Cs6OTe (R-3m, No. 166) / r2SCAN+rVV10 (remark: the magnetic order is undecided) / net magnetic moment μ 0.10 μB/atom